Computed values

As2Hg (C2/m) was studied in r2SCAN+D4, where its theoretical monolayer Eg,dir − Eg equals 1.09 eV, its ionisation energy of a free-standing layer equals 4.87 eV, its vacuum level difference across the freestanding monolayer equals 0.00 eV, its theoretical Eg(monolayer) − Eg(bulk) equals 0.85 eV and its 2D magnetization M2D of a freestanding layer equals 0 μB per nm².

AgBr4Sb (C2/c) was studied in r2SCAN+rVV10, where its theoretical monolayer Eg,dir − Eg equals 0.19 eV, its ionisation energy of a free-standing layer equals 6.51 eV, its vacuum level difference across the freestanding monolayer equals 0.00 eV, its theoretical Eg(monolayer) − Eg(bulk) equals 0.22 eV and its 2D magnetization M2D of a freestanding layer equals 0 μB per nm².

Within r2SCAN+rVV10, tetradymite-type Bi2SeTe2 is found to have a theoretical monolayer Eg,dir − Eg of 0.31 eV, an ionisation energy of a free-standing layer of 5.65 eV, a vacuum level difference across the freestanding monolayer of 0.00 eV, a theoretical Eg(monolayer) − Eg(bulk) of 0.62 eV and a 2D magnetization M2D of a freestanding layer of 0 μB per nm².

rhombohedral Sb2Se3 (R-3m) was studied in r2SCAN+rVV10, where its theoretical monolayer Eg,dir − Eg equals 0.26 eV, its ionisation energy of a free-standing layer equals 5.59 eV, its vacuum level difference across the freestanding monolayer equals 0.00 eV, its theoretical Eg(monolayer) − Eg(bulk) equals 0.62 eV and its 2D magnetization M2D of a freestanding layer equals 0 μB per nm².

UGeTe4 (Cmc21) was studied in r2SCAN+rVV10, where its theoretical monolayer Eg,dir − Eg equals 0.07 eV, its ionisation energy of a free-standing layer equals 4.85 eV, its vacuum level difference across the freestanding monolayer equals 0.00 eV, its theoretical Eg(monolayer) − Eg(bulk) equals -0.36 eV and its 2D magnetization M2D of a freestanding layer equals 0 μB per nm².

skippenite (Bi2TeSe2) (R-3m) was studied in r2SCAN+rVV10, where its theoretical monolayer Eg,dir − Eg equals 0.17 eV, its ionisation energy of a free-standing layer equals 6.17 eV, its vacuum level difference across the freestanding monolayer equals 0.00 eV, its theoretical Eg(monolayer) − Eg(bulk) equals 0.48 eV and its 2D magnetization M2D of a freestanding layer equals 0 μB per nm².

Within r2SCAN+D4, TmBiTe3 (P21/m) (remark: 4f levels left out) is found to have a theoretical monolayer Eg,dir − Eg of 0.07 eV, an ionisation energy of a free-standing layer of 5.81 eV, a vacuum level difference across the freestanding monolayer of 0.00 eV, a theoretical Eg(monolayer) − Eg(bulk) of 0.27 eV and an E_exf per unit area of 13.6 meV/Å².

Within rev-vdW-DF2, BiInSe3 (R3m) is found to have a theoretical monolayer Eg,dir − Eg of 0.34 eV, an ionisation energy of a free-standing layer of 6.11 eV, a vacuum level difference across the freestanding monolayer of 0.35 eV, a theoretical Eg(monolayer) − Eg(bulk) of 0.43 eV and a 2D magnetization M2D of a freestanding layer of 0 μB per nm².

Within r2SCAN+D3, Bi2STe2 (R-3m) is found to have a theoretical monolayer Eg,dir − Eg of 0.29 eV, an ionisation energy of a free-standing layer of 5.65 eV, a vacuum level difference across the freestanding monolayer of 0.00 eV, a theoretical Eg(monolayer) − Eg(bulk) of 0.60 eV and a 2D magnetization M2D of a freestanding layer of 0 μB per nm².

MgSb2Te4 (R-3m) was studied in r2SCAN+rVV10, where its theoretical monolayer Eg,dir − Eg equals 0.12 eV, its ionisation energy of a free-standing layer equals 4.948 eV, its vacuum level difference across the freestanding monolayer equals 0.00 eV, its theoretical Eg(monolayer) − Eg(bulk) equals 0.41 eV and its 2D magnetization M2D of a freestanding layer equals 0 μB per nm².